First-principles data

(111) CaF2-type CoSi₂ surface, 12.4 Å slab | r2SCAN | surface energy: 1.7 J/m2
MnTe₂ (manganese telluride) [Pa3̄, No. 205], (001) slab, 6.4 Å slab | PET-OMat-S (machine-learned potential) | surface energy: 0.3 J/m2
Ta₂V₃Si (tantalum vanadium silicide) [P6₃/mmc, No. 194], (101̄0) slab, 8.6 Å slab | PET-MAD-S 1.6 (machine-learned potential) | surface energy: 3.0 J/m2
MgS (magnesium sulfide) [P6₃mc, No. 186], (101̄0) slab, 6.9 Å slab | LDA | surface energy: 0.7 J/m2
(100) intermetallic Cu₂Zn surface [I4/mmm, No. 139], 5.3 Å slab | WC (remark: doubtful: it includes the strain energy of another functional's geometry) | surface energy: 1.6 J/m2
B3N2As [C2/m], (100) surface, 5.4 Å film | PBE | surface energy: 0.1 J/m2
(0001) trigonal Te surface [P3₁21, No. 152], 14.0 Å slab | revTPSS | surface energy: 0.5 J/m2
(010) ordered Sb₂Te₂.₅Se₀.₅ surface [Cm, No. 8], 4.2 Å slab | PBEsol | surface energy: 0.3 J/m2
(001) pyrite CuS₂ surface, 8.6 Å slab | r2SCAN+rVV10 (remark: doubtful: it includes the strain energy of another functional's geometry) | surface energy: 0.5 J/m2
Cs2TiCl3Br3 [R3m], (11-20) surface, 14.8 Å film | PBEsol | surface energy: 0.1 J/m2
Ni2Cu3 [C2/m], (001) surface, 5.3 Å film | EAM (force field) | surface energy: 2.9 J/m2
(110) intermetallic LiBeIrCu surface [F4̄3m, No. 216], 5.9 Å slab | SevenNet-l3i5 (machine-learned potential) | surface energy: 1.3 J/m2
(010) ordered Si₀.₅Ge₀.₅O₂ surface [Cmmm, No. 65], 6.2 Å slab | rigid-ion Morse (force field) | surface energy: 1.7 J/m2
AuAg [R-3m], (10-10) surface, 4.2 Å film | MACE-MPA-0 (machine-learned potential) | surface energy: 0.8 J/m2
(112̄0) intermetallic LuThAl₆ surface [P6̄m2, No. 187], 12.6 Å slab | r2SCAN | surface energy: 1.4 J/m2
CuPt-ordered In2PAs [R3m], (11-20) surface, 4.2 Å film | PBE (remark: doubtful: it includes the strain energy of another functional's geometry) | surface energy: 0.4 J/m2
KCoMnAs₂ (potassium cobalt manganese arsenide) [I4̄m2, No. 119], (100) slab, 7.6 Å slab | PET-OMat-S (machine-learned potential) | surface energy: 0.8 J/m2
LaYO₃ (lanthanum yttrium oxide) [P3m1, No. 156], (112̄0) slab, 7.6 Å slab | PBE | surface energy: 1.0 J/m2
CoNiSi₂ (cobalt nickel silicide) [P2₁, No. 4], (100) slab, 13.2 Å slab | LDA (remark: doubtful: it includes the strain energy of another functional's geometry) | surface energy: 2.3 J/m2
Al4GeO8 [C2/m], (001) surface, 7.6 Å film | LDA (remark: doubtful: it includes the strain energy of another functional's geometry) | surface energy: 1.8 J/m2
(110) Cu surface [Fm3̄m, No. 225], 7.6 Å slab | SevenNet-0 (machine-learned potential) | surface energy: 1.6 J/m2; vs measured: Cu (Fm-3m): mean surface energy = 1.65 J/m² (solid-vapor)
(110) intermetallic Mn₂ZnAl surface [P4/mmm, No. 123], 5.7 Å slab | PBEsol | surface energy: 2.0 J/m2
(100) ordered Ga₀.₅Al₀.₅P surface [Pmn2₁, No. 31], 7.7 Å slab | rSCAN (remark: doubtful: it includes the strain energy of another functional's geometry) | surface energy: 0.9 J/m2
AlBN2 [P3m1], (11-20) surface, 5.7 Å film | LDA (remark: doubtful: it includes the strain energy of another functional's geometry) | surface energy: 1.1 J/m2